Cu₃RuLa₄ [Pmm2] by DFT-LDA => DOS within ~0.4 eV of E_F 0.880 states/eV per atom
Al₅Co₂ [P6₃/mmc], ruthenium substituting for aluminum (next to 6 Al and 6 Co), 1 out of 20 by r2SCAN+rVV10 => DOS within ~0.4 eV of E_F 0.455 states/eV per atom
B2 FeCo, neutral cobalt-site vacancy, cell size N_atoms = 32 by GGA-PBEsol => DOS within ~0.4 eV of E_F 0.824 states/eV per atom, spin polarisation in the vicinity of the Fermi level -63.23 %, M_tot per cell 69.17 μ_B, maximum atom-resolved spin moment 2.740 μ_B
Ni₂Pt₃CoSi₆ [P4mm], lithium substituting for nickel (site 1 of 2), 1 out of 8 by r²SCAN => DOS within ~0.4 eV of E_F 0.271 states/eV per atom